Calculated properties

crystal	symmetry	case	theory	remark	result
GaN	-	Rh-on-Ga substitution, net spin 1 μB at charge +1 and 2 μB at charge 0	r2SCAN + one-dimensional multiphonon theory with HSE06 coupling	from an extrapolated curve; other routes probably dominate; such values missed their lab check badly, and real capture can be far faster	electron capture cross section by direct multiphonon emission at 300 K for the defect in charge state +1 5.1e-17 cm²
monoclinic InGaZnO4	P2/m	Ir-on-Ga substitution, with its cations ordered, net spin 1 μB at charge +1 and 2 μB at charge 0	DD-r2SCAN + one-dimensional multiphonon theory with HSE06 coupling	a lower electronic state was found; other routes probably dominate; depends on where the coupling is taken; such values missed their lab check badly, and real capture can be far faster	direct multiphonon hole capture cross-section at 300 K, charge state 0 1.4e-21 cm²
β-Ga2O3	C2/m	vacancy of O, on the O site with 3 Ga neighbours at a mean 1.87 Å, net spin 1 μB at charge +1 and 0 μB at charge 0, in a metastable form at charge +1	r2SCAN + one-dimensional multiphonon theory with HSE06 coupling	one charge is never the lowest (negative U); the host also self-traps holes; from an extrapolated curve; such values missed their lab check badly, and real capture can be far faster	direct multiphonon hole capture cross-section at 300 K, charge state 0 3.6e-15 cm²
alpha-quartz SiO2	P3221	vacancy of O, net spin 1 μB at charge +1 and 0 μB at charge 0, in a metastable form at charge +1	HISS + one-dimensional multiphonon theory with HSE06 coupling	one charge is never the lowest (negative U); from an extrapolated curve; such values missed their lab check badly, and real capture can be far faster	direct multiphonon hole capture cross-section at 300 K, charge state 0 7e-16 cm²
monoclinic HfO2	-	Mg-on-Hf substitution, net spin 2 μB at charge +2 and 1 μB at charge +1	DD-r2SCAN + one-dimensional multiphonon theory with HSE06 coupling	the same atoms are lower as another defect; the host also self-traps holes; from an extrapolated curve; such values missed their lab check badly, and real capture can be far faster	direct multiphonon hole capture cross-section at 300 K, charge state +1 1.7e-17 cm²
4H-SiC	-	Os-on-Si substitution, on the hexagonal site of Si, net spin 0 μB at charge 0 and 1 μB at charge -1	DD-r2SCAN + one-dimensional multiphonon theory with HSE06 coupling	such values missed their lab check badly, and real capture can be far faster	electron capture cross section by direct multiphonon emission at 300 K for the defect in charge state 0 4e-15 cm²
monoclinic HfZrO4	Pc	Cu-on-Hf substitution, net spin 2 μB at charge -1 and 1 μB at charge -2	DD-r2SCAN + one-dimensional multiphonon theory with HSE06 coupling	the host also self-traps holes; near or past the s-wave limit, so it only shows fast capture; such values missed their lab check badly, and real capture can be far faster	direct multiphonon hole capture cross-section at 300 K, charge state -2 1.4e-15 cm²
Si	-	Zr at an interstitial site, net spin 3 μB at charge +1 and 2 μB at charge 0	HSE06 + one-dimensional multiphonon theory	the spin is unsure; from an extrapolated curve; other routes probably dominate; such values missed their lab check badly, and real capture can be far faster	electron capture cross section by direct multiphonon emission at 300 K for the defect in charge state +1 4.2e-15 cm²; electron capture cross section by direct multiphonon emission at 150 K for the defect in charge state +1 1.7e-15 cm²; electron capture cross section by direct multiphonon emission at 450 K for the defect in charge state +1 8.9e-15 cm²; Cn (300 K, direct multiphonon capture, defect charge q = +1 before capture) 8.7e-08 cm³/s; apparent activation energy for thermally activated electron capture, from σn(T) near 300 K, capture at charge +1 0.05 eV
monoclinic ZrO2	P2_1/c	Hg-on-Zr substitution, net spin 0 μB at charge 0 and 1 μB at charge -1, in a metastable form at charge 0	HISS + one-dimensional multiphonon theory with HSE06 coupling	a lower electronic state was found; one charge is never the lowest (negative U); the carrier changes its orbital on the way; the host also self-traps holes; from an extrapolated curve; near or past the s-wave limit, so it only shows fast capture; such values missed their lab check badly, and real capture can be far faster	direct multiphonon hole capture cross-section at 300 K, charge state -1 3.5e-15 cm²
beta-Si3N4	P63/m	P on Si's site next to interstitial H, net spin 0 μB at charge 0 and 1 μB at charge -1	r2SCAN + one-dimensional multiphonon theory with HSE06 coupling	it has rearranged away from the named sites; one charge is never the lowest (negative U); other routes probably dominate; such values missed their lab check badly, and real capture can be far faster	direct multiphonon hole capture cross-section at 300 K, charge state -1 6e-21 cm²
α-Al2O3	-	Os-on-Al substitution, net spin 1 μB at charge -4 and 2 μB at charge -5, in a metastable form at charge -4	DD-r2SCAN + one-dimensional multiphonon theory with HSE06 coupling	one charge is never the lowest (negative U); the same atoms are lower as another defect; an unsure charge correction; the repulsion is overstated; such values missed their lab check badly, and real capture can be far faster	electron capture cross section by direct multiphonon emission at 300 K for the defect in charge state -4 2.2e-22 cm²
zinc-blende SiGe	F-43m	interstitial Fe, an ordered alloy, net spin 3 μB at charge +1 and 2 μB at charge 0	HSE06 + one-dimensional multiphonon theory	other routes probably dominate; such values missed their lab check badly, and real capture can be far faster	electron capture cross section by direct multiphonon emission at 300 K for the defect in charge state +1 4.1e-16 cm²; electron capture cross section by direct multiphonon emission at 150 K for the defect in charge state +1 8e-17 cm²; electron capture cross section by direct multiphonon emission at 450 K for the defect in charge state +1 9.6e-16 cm²; Cn (300 K, direct multiphonon capture, defect charge q = +1 before capture) 8.3e-09 cm³/s; apparent activation energy for thermally activated electron capture, from σn(T) near 300 K, capture at charge +1 0.06 eV
wurtzite AlN	P63mc	Ge on N's site, net spin 2 μB at charge +3 and 3 μB at charge +2	r2SCAN + one-dimensional multiphonon theory with HSE06 coupling	one charge is never the lowest (negative U); a lower electronic state was found; other routes probably dominate; such values missed their lab check badly, and real capture can be far faster	electron capture cross section by direct multiphonon emission at 300 K for the defect in charge state +3 2.3e-23 cm²
wurtzite ZnO	P63mc	Mn on Zn's site, net spin 3 μB at charge +2 and 4 μB at charge +1	DD-r2SCAN + one-dimensional multiphonon theory with HSE06 coupling	the carrier changes its orbital on the way; such values missed their lab check badly, and real capture can be far faster	direct multiphonon hole capture cross-section at 300 K, charge state +1 5.5e-19 cm²
diamond-cubic Ge	Fd-3m	interstitial Zn, net spin 1 μB at charge +1 and 0 μB at charge 0	r2SCAN + one-dimensional multiphonon theory with HSE06 coupling	other routes probably dominate; such values missed their lab check badly, and real capture can be far faster	direct multiphonon hole capture cross-section at 300 K, charge state 0 4.1e-23 cm²
diamond (C)	-	C vacancy, net spin 1 μB at charge +1 and 0 μB at charge 0	HISS + one-dimensional multiphonon theory with HSE06 coupling	the spin is unsure; may be a broken-symmetry spin state; other routes probably dominate; such values missed their lab check badly, and real capture can be far faster	direct multiphonon hole capture cross-section at 300 K, charge state 0 4.9e-18 cm²